A (101̄1) slab of rubidium hexachlorohafnate (≈12-Å-thick layer, film plane {111} in the underlying cubic frame) was studied in HSE12, where its computed lowest direct bandgap equals 6.005 eV. The (010) facet of Ba₄SbBr₅ (#12) (film 9.8 angstroms in thickness) was studied in HSE, where its computed lowest direct bandgap equals 1.914 eV.